First-principles data

clean RuAl(110), ordered monolayer of the carboxylic acid C11H5F17O2 (R-COOH → RCOO* + ½ H2, R = 1H,1H,2H,2H-perfluorodecyl) | rev-vdW-DF2 (remark: this kind of calculation missed its lab check; r2SCAN+rVV10's magnetism here may be an artefact) | packing density with the lowest energy per molecule (out of 2.28, 2.66 and 3.19): 2.66 molecules/nm²
amorphous Ga2O3 (a-Ga2O3), Ga atom (bonded to 5 O; to 6 O without the defect; 2.18 Å from the defect) at an O vacancy (charge 0; the missing O was bonded to 4 Ga; nearest metals Ga at 1.2 Å, Ga at 1.7 Å, Ga at 2.2 Å, Ga at 2.5 Å and Ga at 3.5 Å) | r2SCAN (remark: not checked against measurements; a learned potential made the glass; with the core hole its sign may differ) | initial-state Ga 1s binding-energy shift (relative to its element's mean in the defect-free film): 0.20 eV | initial-state Ga 1s binding-energy shift (relative to the same atom without the defect): 0.39 eV